formula  space group  system  method  remark  result
Pb2SnSSe2  No. 164  (10-10) plane strained biaxially by +2%, remaining dimensions unchanged  r²SCAN  without LO-TO splitting  highest optical phonon frequency at Γ 195 cm^-1
Rb3SbSe4  No. 217  -  GW (G0W0@PBE)  -  calculated lowest direct band-gap energy E_dir 3.381 eV
TaIr2Cu  P4/mmm  -  GGA-PBEsol  -  lowest optical phonon frequency at Γ (imaginary shown as negative) 95.96 cm^-1; e-ph resistivity at 300 K (I ∥ ab) 10.56 μΩ cm; e-ph resistivity at 300 K (I ∥ c) 13.44 μΩ cm; total EPC strength λ 0.140; electron mean free path at 300 K 26.59 nm
Zr2Se  No. 194  -  PET-OMat-S (machine-learned potential)  -  lowest optical phonon frequency at Γ (imaginary shown as negative) 86.07 cm^-1